Calculated properties

Q: What does r2SCAN+rVV10//rev-vdW-DF2 give for Al-terminated D023-ZrAl$_3$(110) covered by a NH$_2$ adlayer (A = 1.47 nm²) (remark: not checked against measurements; the surface itself rearranges; at best metastable in rev-vdW-DF2; lies above a mixture of thinner and denser layers in rev-vdW-DF2; may be far too high, as forms that rebuild the surface were set aside)?
A: The mean reaction energy per adsorbate for forming the adlayer from NH$_3$(g) and H$_2$(g), at 15.0 nm⁻² is -0.44 eV.

Q: What does optB88-vdW//rev-vdW-DF2 give for atomic C adlayer on the Al/Cu-terminated θ-CuAl$_2$(101) surface (A = 1.41 nm²) (remark: not checked against measurements; the surface itself rearranges)?
A: The mean reaction energy per adsorbate for forming the adlayer from CH$_4$(g) and H$_2$(g), at 0.7 nm⁻² is 2.12 eV.

Task: estimate the r2SCAN+rVV10//rev-vdW-DF2 result for an adlayer of atomic O on Al/Cu-terminated η2-CuAl(001) (axes b < c < a) (1.23 nm² cell) (remark: not checked against measurements; the surface itself rearranges; at best metastable in rev-vdW-DF2; may be far too high, as forms that rebuild the surface were set aside).
Answer: adsorbate formation energy averaged over the layer, 10.6 nm⁻², with the chemical potential set by O$_2$(g) -3.96 eV

Task: estimate the r2SCAN+rVV10//rev-vdW-DF2 result for SiH adlayer on the Rh(100) surface (A = 1.16 nm²) (remark: lies above a mixture of thinner and denser layers in rev-vdW-DF2).
Answer: mean reaction energy per adsorbate for forming the adlayer from SiH$_4$(g) and H$_2$(g), at 2.6 nm⁻² -2.84 eV

Q: What does RPBE//rev-vdW-DF2 give for atomic Cl adlayer on Al-terminated Ni$_2$Al$_3$(10$\bar{1}$1) (A = 1.21 nm²) (remark: not checked against measurements)?
A: The adsorbate formation energy averaged over the layer, 0.8 nm⁻², with the chemical potential set by Cl$_2$(g) is -2.69 eV, the adsorbate formation energy averaged over the layer, 4.1 nm⁻², with the chemical potential set by Cl$_2$(g) is -2.49 eV, the adsorbate formation energy averaged over the layer, 5.8 nm⁻², with the chemical potential set by Cl$_2$(g) is -2.30 eV, the adsorbate formation energy averaged over the layer, 8.3 nm⁻², with the chemical potential set by Cl$_2$(g) is -2.10 eV, the adsorbate formation energy averaged over the layer, 9.9 nm⁻², with the chemical potential set by Cl$_2$(g) is -1.95 eV and the adsorbate formation energy averaged over the layer, 10.8 nm⁻², with the chemical potential set by Cl$_2$(g) is -1.81 eV.

Task: estimate the r2SCAN+rVV10//rev-vdW-DF2 result for atomic O adlayer on Al-terminated NiAl(100) (A = 1.0 nm²) (remark: not checked against measurements; the surface itself rearranges; may be far too high, as forms that rebuild the surface were set aside).
Answer: adsorbate formation energy averaged over the layer, 8.0 nm⁻², with the chemical potential set by O$_2$(g) -4.72 eV